| formula | symmetry | theory | minimum optical phonon frequency at q = 0 [cm^-1] |
|---|---|---|---|
| Ni2V2O7 | P21/c | r2SCAN+U | 111 |